[r2SCAN] monoclinic hafnium dioxide, C-W pair (CO–WHf), charge -2, at a 4-fold site of O, C1 symmetry, local vibrational mode: the only one (remark: its lab check passed, but had no case like this; may lie within the host's longitudinal optical band): harmonic isotopic shift Δν relative to ¹²C on ¹³C labeling of the defect's C atom = -27.1 cm-1
[r2SCAN] wurtzite gallium mononitride, Si-H pair (Si_{Ga}–H_{i}), charge 0, Cs symmetry, local vibrational mode: the 5th highest of 11 (remark: may lie within the host's longitudinal optical band): harmonic vibrational frequency shift on substituting ³⁰Si for the defect's ²⁸Si = -5.0 cm-1, ν_harm(¹⁵N) − ν_harm(¹⁴N) for substitution of one N at a distance of 1.82 Å from the defect Si = -3.6 cm-1